| Crystal | Symmetry | Case | experiment | Method | Remark | Result |
|---|---|---|---|---|---|---|
| intermetallic LaAgZn₂ | R-3m | - | - | HISS+SOC | - | mean density of states in a window of roughly ±0.2 eV centred on EF 0.723 states/eV per atom; ⟨vF⟩ 5.199 10⁵ m/s |
| hexagonal Sb2Te | P-3m1 | - | - | OFR2 | - | mean density of states in a window of roughly ±0.2 eV centred on EF 0.068 states/eV per atom |
| intermetallic CuPdSn₈ | C222 | - | - | DFT-LDA | - | mean density of states in a window of roughly ±0.2 eV centred on EF 0.397 states/eV per atom |
| TiMn2Ga | Fm-3m | +2.4% biaxial strain in the (001) plane, other dimensions held | - | r2SCAN+rVV10 | doubtful | mean density of states in a window of roughly ±0.2 eV centred on EF 0.707 states/eV per atom; ⟨vF⟩ 4.157 10⁵ m/s; spin polarization ratio near the Fermi energy -30.75 %; highest spin moment of any atom 3.370 μB; energy relative to the unstrained structure 9.567 meV atom⁻¹; mean biaxial stress (tension positive) 4.356 GPa |
| intermetallic BaRhAl₂ | R-3m | - | - | DFT (r2SCAN) | - | mean density of states in a window of roughly ±0.2 eV centred on EF 0.669 states/eV per atom; ⟨vF⟩ 5.146 10⁵ m/s; Drude plasma energy ħω_p averaged over directions 4.879 eV; ρ × λ (directional average) 13.35 10⁻¹⁶ Ω m²; bulk resistivity × MFP, basal plane 9.709 10⁻¹⁶ Ω m²; ρ0λ along c 53.51 10⁻¹⁶ Ω m² |
| intermetallic SrPdAg₄ | P-6m2 | - | - | DFT (PBEsol) | - | mean density of states in a window of roughly ±0.2 eV centred on EF 0.280 states/eV per atom; shear modulus (VRH average) 37.34 GPa; Hill-averaged Young's modulus 98.15 GPa; C11 130.3 GPa; C12 59.66 GPa; C13 62.43 GPa |
| molybdenum sulfide MoS₂ | P4₂/mnm | - | - | SCAN | - | mean density of states in a window of roughly ±0.2 eV centred on EF 0.588 states/eV per atom |
| CuIn2Cl4 | C2/m | - | - | hybrid DFT (HSE06) | - | mean density of states in a window of roughly ±0.2 eV centred on EF 0.264 states/eV per atom |
| AuCuIn4 | I422 | - | - | SCAN+rVV10 | - | mean density of states in a window of roughly ±0.2 eV centred on EF 0.342 states/eV per atom |
| molybdenum oxide MoO₂ | P4₂/mnm | same cell size and shape as VO₂ | - | DFT (r2SCAN) | - | mean density of states in a window of roughly ±0.2 eV centred on EF 0.529 states/eV per atom |
| hafnium gallium nitride Hf₂GaN | P6₃/mmc | +1.5% strain along [1-100], no Poisson relaxation | - | DFT-LDA | doubtful | mean density of states in a window of roughly ±0.2 eV centred on EF 0.307 states/eV per atom |
| Ti₄AlN₂S | P-6m2 | - | - | hybrid DFT (HSE06) | - | mean density of states in a window of roughly ±0.2 eV centred on EF 0.393 states/eV per atom; shear modulus (VRH average) 124.5 GPa; Hill-averaged Young's modulus 303.6 GPa; C11 317.6 GPa; C12 98.36 GPa; C13 110.7 GPa |
| niobium tungsten molybdenum carbide NbWMoC₃ | Cm | - | - | r2SCAN+SOC | - | mean density of states in a window of roughly ±0.2 eV centred on EF 0.459 states/eV per atom |
| intermetallic TaPd₅ | Cmmm | biaxially strained by +2.4% in the (010) plane | - | rev-vdW-DF2 | - | mean density of states in a window of roughly ±0.2 eV centred on EF 0.544 states/eV per atom |
| WNbRuNi | Pmmm | - | - | hybrid DFT (HSE06) | - | mean density of states in a window of roughly ±0.2 eV centred on EF 0.586 states/eV per atom; ⟨vF⟩ 5.908 10⁵ m/s |
| intermetallic Ti₂PtPd₃ | Pmm2 | - | - | DFT (PBEsol) | - | mean density of states in a window of roughly ±0.2 eV centred on EF 0.730 states/eV per atom; shear modulus (VRH average) 56.35 GPa; Hill-averaged Young's modulus 154.4 GPa; Drude plasma energy ħω_p averaged over directions 4.176 eV; ρ × λ (directional average) 11.30 10⁻¹⁶ Ω m²; Poisson's ratio (Hill) 0.370 |
| intermetallic BaIn₄Bi₂ | C2/m | - | - | DFT (r2SCAN) | - | mean density of states in a window of roughly ±0.2 eV centred on EF 0.507 states/eV per atom; shear modulus (VRH average) 12.10 GPa; Hill-averaged Young's modulus 31.91 GPa; Poisson's ratio (Hill) 0.318; polycrystalline longitudinal elastic wave velocity vl 2.454 km/s; shear sound speed (polycrystalline) 1.268 km/s |
| Pt | - | - | plasma energy = 5.1 eV | DFT-LDA | - | mean density of states in a window of roughly ±0.2 eV centred on EF 1.847 states/eV per atom; ⟨vF⟩ 4.250 10⁵ m/s; Drude plasma energy ħω_p averaged over directions 8.728 eV; ρ × λ (directional average) 3.488 10⁻¹⁶ Ω m² |
| barium zinc germanide Ba₂ZnGe | Amm2 | same cell size and shape as Ba₂SnGe | - | MS2 | - | mean density of states in a window of roughly ±0.2 eV centred on EF 0.902 states/eV per atom; ⟨vF⟩ 2.077 10⁵ m/s |
| CuGa2S4 | I-4 | - | - | DFT-LDA | - | mean density of states in a window of roughly ±0.2 eV centred on EF 0.826 states/eV per atom |
| titanium palladium antimonide Ti₆PdSb | Pm-3 | - | - | rSCAN | - | mean density of states in a window of roughly ±0.2 eV centred on EF 0.939 states/eV per atom |
| TaSiC2 | P63mc | - | - | DFT-LDA | - | mean density of states in a window of roughly ±0.2 eV centred on EF 0.345 states/eV per atom |
| intermetallic TiRuAuPt | Pmmm | same cell size and shape as TiRuIrPt | - | BEEF-vdW | - | mean density of states in a window of roughly ±0.2 eV centred on EF 0.720 states/eV per atom; ⟨vF⟩ 3.207 10⁵ m/s |
| AgNO3 | R-3c | - | - | vdW-DF3-opt1 | - | mean density of states in a window of roughly ±0.2 eV centred on EF 1.054 states/eV per atom |